compound; space group; theory; result
La2ZnO4; #138; HSE; theoretical band gap Eg 3.26 eV
In3TaS4; #217; r²SCAN; heat of formation -0.67 eV/atom
Sc4N3H3; #12; r²SCAN; net magnetic moment μ 0.00 μB/atom
Li2FeCrO4; #74; r2SCAN+U; heat of formation -2.17 eV/atom